Task: estimate the r2SCAN+rVV10 with HSE06 band edges result for the O(P) defect in orthorhombic SiP2 [Pbam] (Wyckoff site 4g, x = 0.17, y = 0.3, z = 0).
Answer: emission FWHM at 300 K for hole capture in charge state 0 0.39 eV

Task: estimate the r2SCAN with HSE06 band edges result for the P(Al) defect in InAlP2 [I-42d].
Answer: emission FWHM at 300 K for hole capture in charge state +1 0.30 eV